## Co3CuS4Y8 (space group Cm, No. 8)
MACE-MPA-0 (machine-learned potential) results
formation enthalpy: -1.1 eV/atom

## MgNiSi(010) slab (space group Pnma, No. 62), 5.9-Å-thick slab
PBEsol results
electronic density of states near the Fermi level (within about 0.2 eV): 0.459 states/eV per atom

## Au3In4Sb2 (space group P3m1), neutral Sb vacancy (10-fold site), 36-atom cell
r²SCAN results
average nearest-neighbor outward relaxation at the defect site: -0.121 angstrom
largest atomic shift in the host crystal: 0.320 angstrom

## ScZn2SbO6 (space group R3)
HSE06 results
computed largest eigenvalue gap in the neighborhood of the Fermi level: 4.563 eV
computed gap between the highest occupied and lowest unoccupied levels: 4.563 eV

## La5Y3Sb8 (space group R-3m), Hf substituting for Y, 1 in 6
r²SCAN results
computed gap between the highest occupied and lowest unoccupied levels: 0.000 eV

## C2Hf3N5Ti4 (space group R3m, No. 160), Zr_Hf (site 2 of 3), dopant: Zr, 11.1%
r²SCAN results
lattice parameter along the a axis: 3.121 angstrom
c: 53.15 angstrom
⟨d_NN⟩ (dopant site, 6-fold coordination): 2.246 angstrom
per-atom volume change ΔV/V_0: 0.135 %

## β-Cr2N (space group P-31m, No. 162)
r²SCAN results
electronic density of states near the Fermi level (within about 0.2 eV): 0.974 states/eV per atom

## CoZn4Zr (space group Pmma, No. 51), neutral V_Zn (next to 2 Co), supercell size: 24 atoms, reference: pure elements
HSE06 results
remark: doubtful: it includes the strain energy of another functional's geometry
energy of formation: 1.4 eV

## GeO8Zr3 (space group I-42m, No. 121), Mn_Zr (8-fold site), 1/6 substitution
DD-PBE0 results
remark: doubtful
computed largest eigenvalue gap in the neighborhood of the Fermi level: 1.850 eV

## Nb5Ru (space group C2/m, No. 12), Sc_Nb (site 1 of 3), 1/20 substitution
r²SCAN results
electronic density of states near the Fermi level (within about 0.4 eV): 0.854 states/eV per atom

## STa2, vanadium dopant on a Ta site (13-fold site) in a sheet, dopant: V, 12.5%
HSE12s results
remark: doubtful
workfunction: 4.0 eV

## I6MnSbTl(11-20) slab (space group P312, No. 149), 11.3-Å-thick slab
PBEsol results
ionization potential (IP): 5.5 eV